DFT results

Compound; System; Functional; Remark; Result
SiCl3I* → SiCl3* + I* on the Ni/Si-terminated NiSi(010) surface (lattice parameters b < a < c); -; harmonic transition-state theory on RPBE//rev-vdW-DF2; -; "log10 of the reverse rate constant in s⁻¹ at 300 °C, per site at unit coverages -1.3; log10 of the reactive sticking coefficient at 300 °C -11.6"
the reaction Si3H8* → SiH3SiH2SiH2* + H* on Ru/Si-terminated CsCl-type RuSi(110) precovered with 3.1 PF3 per nm²; 0.97 nm² cell; harmonic transition-state theory on RPBE//rev-vdW-DF2; an adsorbate has partly split; log10 of the reverse rate constant in s⁻¹ at 300 °C, per site at unit coverages 10.5
adsorbed Si2H6 reacting with adsorbed Cl to give adsorbed SiH3SiH2 plus adsorbed HCl on the Si-terminated (110) surface of Mo3Si precovered with 8.9 Cl per nm²; 1.35 nm² cell; harmonic transition-state theory on optB88-vdW//rev-vdW-DF2; "the same calculation in rev-vdW-DF2 missed its lab check on clean surfaces' barriers; the layer rearranges into a higher form than its reference, and a lower one may exist; the barrier may be too high, as the path starts above the reactants' lowest state; the surface itself rearranges"; log10 of the reverse rate constant in s⁻¹ at 300 °C, per site at unit coverages 0.8
H2O* dissociation to OH* + H* on O/Ir(211) with 9.1 O atoms/nm²; 1.09 nm² cell; harmonic transition-state theory on optB88-vdW//rev-vdW-DF2; "the same calculation in rev-vdW-DF2 missed its lab check on clean surfaces' barriers; the layer rearranges into a lower form than its reference; the layer rearranges into a higher form than its reference, and a lower one may exist; the layer has a lower arrangement that the search missed; the search may have missed a lower arrangement of the layer"; log10 of the reverse rate constant in s⁻¹ at 300 °C, per site at unit coverages 8.4
AlI3(a) → AlI2(a) + I(a) on RhAl(110)-Al/Rh; -; harmonic transition-state theory on rev-vdW-DF2; "this method missed its lab check on barriers; a pose with a barely broken bond is lower; it probably has a faster way to split; no saddle, as the path falls straight to the products"; log10 of the reverse rate constant in s⁻¹ at 300 °C, per site at unit coverages 9.8
loss of one H atom from adsorbed H2O to the Ru(10-15) surface, leaving OH* and H*, at a C2H5 precoverage of 5.9 per nm²; 1.35 nm² cell; harmonic transition-state theory on r²SCAN+rVV10//rev-vdW-DF2; "the same calculation in rev-vdW-DF2 missed its lab check on clean surfaces' barriers; the layer rearranges into a lower form than its reference; the layer has a lower arrangement that the search missed; the search may have missed a lower arrangement of the layer"; log10 of the reverse rate constant in s⁻¹ at 300 °C, per site at unit coverages 2.7
Si2H6* → SiH3SiH2* + H* step on Si-terminated NbSi2(10-12) at a N(CH3)2 precoverage of 3.9 nm⁻²; 1.53 nm² cell; harmonic transition-state theory on rev-vdW-DF2; "this method missed its lab check on clean surfaces' barriers; the surface itself rearranges; the layer rearranges into a higher form than its reference, and a lower one may exist; an adsorbed state may be short-lived"; log10 of the reverse rate constant in s⁻¹ at 300 °C, per site at unit coverages 5.0
reaction W(C6H6)2* + O* → W(C6H6)* + cyclo[CH(O)CHCHCHCHCH]* on W(110); -; harmonic transition-state theory on r²SCAN+rVV10//rev-vdW-DF2; "the same calculation in rev-vdW-DF2 missed its lab check on barriers; an adsorbate's ring lies on the surface, and has nearly left its metal; only an estimate, as no saddle converged"; log10 of the reverse rate constant in s⁻¹ at 300 °C, per site at unit coverages -24.3
the reaction SiH2I2* → SiH2I* + I* on Ni-terminated δ-Ni2Si(100) (axes b < a < c) precovered with 2.9 CH2CHCH2 per nm²; 1.05 nm² cell; harmonic transition-state theory on RPBE//rev-vdW-DF2; "the layer rearranges into a higher form than its reference, and a lower one may exist; the barrier may be too high, as the path starts above the reactants' lowest state; the saddle has no imaginary mode on a rigid slab; the barrier may be too low, as DFT didn't follow the whole path"; log10 of the reverse rate constant in s⁻¹ at 300 °C, per site at unit coverages -0.1
loss of one O atom from adsorbed HCOOH to the Mo(110) surface, leaving CHOH* and O*, at a (CH3)3CN precoverage of 2.9 per nm²; 1.75 nm² cell; harmonic transition-state theory on RPBE//rev-vdW-DF2; -; log10 of the reverse rate constant in s⁻¹ at 300 °C, per site at unit coverages -3.4
reaction Pt(CH3)3(Cp)* + O* → Pt(cyclo[CCHCHCHCH])(CH3)3* + OH* on Pt(111); -; harmonic transition-state theory on r²SCAN+rVV10//rev-vdW-DF2; "the same calculation in rev-vdW-DF2 missed its lab check on barriers; an adsorbate's ring lies on the surface, and has nearly left its metal; a pose with a barely broken bond is lower"; log10 of the reverse rate constant in s⁻¹ at 300 °C, per site at unit coverages -10.5
H loss from adsorbed NH3 to give NH2* and H* on the Al/Ni termination of NiAl(110) after preadsorption of 6.4 NH/nm²; 0.94 nm² cell; harmonic transition-state theory on r²SCAN+rVV10//rev-vdW-DF2; the same calculation in rev-vdW-DF2 missed its lab check on clean surfaces' barriers; "log10 of the reverse rate constant in s⁻¹ at 300 °C, per site at unit coverages 1.1; log10 of the probability of reaction per impinging gas molecule at 300 °C, provided the layer does not block it -4.8"